Computed values

1. (001)-oriented In1 Mg1 Sr3 surface (Cmcm), 5.8 Å film: r2SCAN meta-GGA ⟨dNN⟩ 3.383 Å, film thickness measured between the outermost atomic centers 3.153 Å, shortest interatomic distance 3.320 Å
2. CuMoO4-III (P-1), (001) surface, 11.6 Å film: HSE06 hybrid DFT (remark: not the ground state) ⟨dNN⟩ 1.827 Å, film thickness measured between the outermost atomic centers 10.04 Å, shortest interatomic distance 1.734 Å
3. Pt3S2Te4, sheet: r2SCAN meta-GGA ⟨dNN⟩ 2.527 Å, vertical distance between the top and bottom atoms 3.320 Å, a 3.816 Å, b 19.77 Å, mean nearest-neighbour (NN) distance of tellurium for a coordination number of 3 2.674 Å
4. TaW2MoN4 (P-6m2), (11-20) surface, 7.1 Å film: r2SCAN meta-GGA ⟨dNN⟩ 2.099 Å, film thickness measured between the outermost atomic centers 5.745 Å, shortest interatomic distance 2.056 Å